When Cl on O's site next to interstitial O in alpha-Al2O3 [R-3c] (charge 0, spin 1/2, about C1 symmetry, nucleus: O with 4 Al at 1.82 to 2.02 Å, 3.95 Å from the atom with the most spin) is calculated with DD-PBE0 on HSE06 geometries (remark: this charge is never the stable one), the isotropic ¹⁷O hyperfine coupling a is -26.8 MHz, the axial ¹⁷O hyperfine coupling b (A∥ = a + 2b) is -6.03 MHz, the quadrupole coupling eQVzz/h of ¹⁷O is 2.26 MHz and the net spin on the atom (in its Voronoi cell) is 0.033 electrons.

When the Si–W complex (Si_Hf–W_Hf) in baddeleyite-type hafnium oxide (charge -2, spin 1, about C1 symmetry, nucleus: O with 1 Si at 1.67 Å and 2 Hf at 2.11 to 2.19 Å, 4.43 Å from the atom with the most spin) is calculated with HSE06 (remark: may be spin-contaminated), the isotropic ¹⁷O hyperfine coupling a is 31.8 MHz, the axial ¹⁷O hyperfine coupling b (A∥ = a + 2b) is 4.41 MHz, the quadrupole coupling eQVzz/h of ¹⁷O is -3.31 MHz, the field-gradient asymmetry η is 0.62, the net spin on the atom (in its Voronoi cell) is -0.053 electrons and the net s spin on the atom (in its PAW sphere) is -0.007 electrons.